{"formula": "Ti4RhAg", "sg": "P4/mmm", "case": "(110) facet, 8.5 Å film", "xc": "PBEsol", "work function [eV]": 4.10}
{"formula": "Rb2P2MnS6", "sg": "P2_1/c", "xc": "LDA", "magnetic moment [μB per atom]": 0.45}
{"formula": "Nb2O2F3", "sg": "C2/c", "case": "(001) facet, 13.4 Å film", "xc": "r2SCAN+rVV10", "surface energy [J/m²]": 1.25}
{"formula": "Na2CdSnCl6", "sg": "R3", "case": "Se-on-Cl substitution (Se_Cl) (site 1 of 2), 1 in 24", "xc": "r2SCAN+D3(BJ)-ATM", "calculated widest gap near the Fermi level [eV]": 1.532, "calculated gap between filled and empty levels [eV]": 0.585}
{"formula": "La3PdPt3Ga4", "sg": "Imm2", "xc": "HSE06", "volume [Å³ per atom]": 21.4}
{"formula": "MgBrAt", "sg": "C2/m", "case": "two-dimensional (2D) nanosheet, 1 layer", "xc": "HSE06+D3", "cleavage energy [J/m²]": 0.14}
{"formula": "BaIr4In6", "sg": "I-42m", "case": "(001) facet, 9.9 Å film", "xc": "PET-MAD-S 1.6 (machine-learned potential)", "surface energy [J/m²]": 1.34}
{"formula": "Ti3VC2", "sg": "P6_3/mmc", "case": "W-on-vanadium substitution (W_V), 1 in 8", "xc": "r2SCAN", "remark": "doubtful", "lattice constant a [Å]": 3.027, "lattice constant c [Å]": 19.08, "mean distance from the doped site to its 12 nearest neighbours [Å]": 2.977, "change in volume per atom [%]": 2.274}
{"formula": "Ni3Ag6In2", "sg": "C2/m", "xc": "HSE06", "volume [Å³ per atom]": 16.1}
{"formula": "GaBP2", "sg": "P3m1", "case": "(11-20) surface, 8.7 Å film", "xc": "MS0", "calculated smallest direct gap [eV]": 1.435}
{"formula": "Ni6Mn5Fe", "sg": "C2/m", "xc": "r2SCAN", "remark": "doubtful: it relaxed to a cell whose proportions differ from the given one's by over 8%", "volume [Å³ per atom]": 12.4}
{"formula": "InSnBi", "sg": "F-43m", "case": "(110) surface, 10.3 Å film", "xc": "r2SCAN", "work function [eV]": 4.13}
{"formula": "CrRh6Ga", "sg": "P4/mmm", "case": "neutral Ga-on-Rh antisite (next to 4 Ga and 8 Rh), 32-atom cell, from the pure elements", "xc": "PBEsol", "formation energy [eV]": -0.69}
{"formula": "RhPCl2", "sg": "P3m1", "case": "sheet, 1 layer", "xc": "HISS", "remark": "doubtful", "electron affinity [eV]": 4.49}
{"formula": "phi-AgIn2", "sg": "I4/mcm", "case": "Ni-on-Ag substitution (Ni_Ag), 1 in 8", "xc": "BEEF-vdW", "substitution energy [eV]": -0.03}
{"formula": "MgScNi", "sg": "P-62m", "case": "(10-10) facet, 12.1 Å film", "xc": "PBEsol", "work function [eV]": 3.46}